Simulation summary

With r2SCAN with half a core hole, we obtain for an O atom (neighbours Zn at 1.89 Å (which has 4 O), In at 2.02 Å (5 O), In at 2.09 Å (5 O)) in amorphous InGaZnO4 of low density (5.24 g/cm³) (defect-free, quenched sample 3, 1 eV broadening, energy scale calibrated to ZnO's measured peak) (remark: such values missed their lab check; a learned potential made the glass) a photon energy at which the O K-edge absorption cross section first reaches 0.25 Mb of 530.98 eV, an O K-edge XAS centroid (528–548 eV) of 538.57 eV, a 1st peak energy in O K-XANES (of 4 peaks) of 533.2 eV, an energy of the 2nd of 4 peaks in the O K-edge XANES of 537.7 eV, an O K-edge absorption peak energy (3rd of 4 peaks) of 542.0 eV and an O K-edge NEXAFS peak position (4th of 4) of 546.7 eV.